## Na$_{2}$HgSe$_{2}$ [I4/mmm, No. 139], Pb at the Na position, on 1 of 10 sublattice sites
DFT (LDA) results
total spin magnetic moment of the cell: 0.926 μB
maximum spin magnetic moment on a single atom: 0.388 μB